Computed values

Formula; Space group; Method; Mean Bader charge (Y) [e]; Mean Bader charge (Al) [e]; Mean Bader charge (Bi) [e]
Y5AlBi2; #55; r2SCAN+rVV10; 1.27; -2.26; -2.05